Calculated properties

LuBiO4 (#15)
functional: r²SCAN + SOC
remark: The undoped crystal's own electrons and holes change the coefficient by 10 μV/K or more up to 10¹⁹ per cm³ at 900 K, and the second set's often at heavier doping and lower temperature too. Those values, of which some even have their sign reversed, hang on the gap, and on giving electrons and holes the same relaxation time. r2SCAN usually makes a gap too narrow. HSE06 gives these bands a gap of 2.07 eV
Seebeck coefficient at zero doping and T = 600 K: -735 μV/K
Seebeck coefficient at zero doping and T = 900 K: -500 μV/K

BaCuN (#15)
functional: HSE06 + SOC
Seebeck coefficient at zero doping and T = 300 K: -551 μV/K
Seebeck coefficient at zero doping and T = 600 K: -340 μV/K
Seebeck coefficient at zero doping and T = 900 K: -263 μV/K

CaMgSn (#62)
functional: HSE06 + SOC
Seebeck coefficient at zero doping and T = 300 K: -34 μV/K
Seebeck coefficient at zero doping and T = 600 K: -42 μV/K
Seebeck coefficient at zero doping and T = 900 K: -44 μV/K

CdZnSn2As4 (I-4)
functional: r²SCAN + SOC
remark: The undoped crystal's own electrons and holes change the coefficient by 10 μV/K or more up to 10¹⁸ per cm³ at 300 K, up to 10¹⁹ at 600 K and up to 10²⁰ at 900 K, and the second set's often at heavier doping and lower temperature too. Those values, of which some even have their sign reversed, hang on the gap, and on giving electrons and holes the same relaxation time. r2SCAN usually makes a gap too narrow. HSE06 gives these bands a gap of 0.45 eV
Seebeck coefficient at zero doping and T = 300 K: -113 μV/K
Seebeck coefficient at zero doping and T = 600 K: -82 μV/K
Seebeck coefficient at zero doping and T = 900 K: -69 μV/K

NbRhGe (#62)
functional: HSE06 + SOC
intrinsic c-axis thermopower at room temperature: 17 μV/K
intrinsic c-axis thermopower at 600 K: 19 μV/K
intrinsic c-axis thermopower at 900 K: 17 μV/K

NaCuTiS3 (#62)
functional: r²SCAN + SOC
remark: The undoped crystal's own electrons and holes change the coefficient by 10 μV/K or more up to 10¹⁸ per cm³ at 300 K, up to 10²⁰ at 600 K and up to 10²⁰ at 900 K, and the second set's often at heavier doping and lower temperature too. Those values hang on the gap, and on giving electrons and holes the same relaxation time. r2SCAN usually makes a gap too narrow. HSE06 gives these bands a gap of 0.96 eV
Seebeck coefficient at zero doping and T = 300 K: 90 μV/K
Seebeck coefficient at zero doping and T = 600 K: 49 μV/K
Seebeck coefficient at zero doping and T = 900 K: 32 μV/K

BaCaSn (Pnma)
functional: HSE06 + SOC
Seebeck coefficient at zero doping and T = 300 K: -376 μV/K
Seebeck coefficient at zero doping and T = 600 K: -258 μV/K
Seebeck coefficient at zero doping and T = 900 K: -204 μV/K

Ga4As3N (#215)
functional: HSE06 + SOC
Seebeck coefficient at zero doping and T = 300 K: -10 μV/K
Seebeck coefficient at zero doping and T = 600 K: -12 μV/K
Seebeck coefficient at zero doping and T = 900 K: -7 μV/K

Mg3Nb6O11 (#164)
functional: HSE06 + SOC
Seebeck coefficient at zero doping and T = 600 K: -282 μV/K
Seebeck coefficient at zero doping and T = 900 K: -177 μV/K

hexagonal antiperovskite Ba3SbN (#194)
functional: r²SCAN + SOC
remark: The undoped crystal's own electrons and holes change the coefficient by 10 μV/K or more up to 10¹⁸ per cm³ at 900 K, and the second set's often at heavier doping and lower temperature too. Those values hang on the gap, and on giving electrons and holes the same relaxation time. r2SCAN usually makes a gap too narrow. HSE06 gives these bands a gap of 1.30 eV
Seebeck coefficient at zero doping and T = 600 K: 66 μV/K
Seebeck coefficient at zero doping and T = 900 K: -11 μV/K

chalcopyrite-ordered Ga2SbAs
functional: HSE06 + SOC
Seebeck coefficient at zero doping and T = 600 K: -579 μV/K
Seebeck coefficient at zero doping and T = 900 K: -396 μV/K

AgCuTiTe3 (C2/m)
functional: HSE06 + SOC
Seebeck coefficient at zero doping and T = 300 K: 268 μV/K
Seebeck coefficient at zero doping and T = 600 K: 96 μV/K
Seebeck coefficient at zero doping and T = 900 K: 62 μV/K

AgSnSbS4 (#74)
functional: HSE06 + SOC
Seebeck coefficient at zero doping and T = 300 K: -422 μV/K
Seebeck coefficient at zero doping and T = 600 K: -217 μV/K
Seebeck coefficient at zero doping and T = 900 K: -160 μV/K

Bi4O7 (P-1)
functional: r²SCAN + SOC
remark: The undoped crystal's own electrons and holes change the coefficient by 10 μV/K or more up to 10¹⁸ per cm³ at 900 K, and the second set's often at heavier doping and lower temperature too. Those values hang on the gap, and on giving electrons and holes the same relaxation time. r2SCAN usually makes a gap too narrow. HSE06 gives these bands a gap of 2.14 eV
S (undoped, highest-σ direction, 900 K): -657 μV/K
intrinsic S at T = 900 K along the principal axis with the second-largest σ: -305 μV/K
Seebeck coeff. (intrinsic, 3rd most conductive direction, 900 K): -395 μV/K

AuGaO2 (#166)
functional: r²SCAN + SOC
remark: The undoped crystal's own electrons and holes change the coefficient by 10 μV/K or more up to 10¹⁸ per cm³ at 300 K, up to 10²⁰ at 600 K and up to 10²⁰ at 900 K, and the second set's often at heavier doping and lower temperature too. Those values hang on the gap, and on giving electrons and holes the same relaxation time. r2SCAN usually makes a gap too narrow. HSE06 gives these bands a gap of 0.94 eV
S_a (undoped, 300 K): 227 μV/K
S_a (undoped, 600 K): 170 μV/K
S_a (undoped, 900 K): 143 μV/K
intrinsic c-axis thermopower at room temperature: -238 μV/K
intrinsic c-axis thermopower at 600 K: -166 μV/K
intrinsic c-axis thermopower at 900 K: -153 μV/K

Cu2GaAlS4 (#121)
functional: r²SCAN + SOC
S_a (undoped, 900 K): -491 μV/K
intrinsic c-axis thermopower at 900 K: -445 μV/K